Task: estimate the r²SCAN+rVV10 result for monoclinic ordered Bi2Te2.5S0.5 in No. 8.
Answer: atomic volume 33.8 A^3/atom

Task: estimate the HSE06 result for a neutral O monovacancy in orthorhombic Sn2Sr3O7 in No. 63 (O-rich limit).
Answer: formation enthalpy 4.44 eV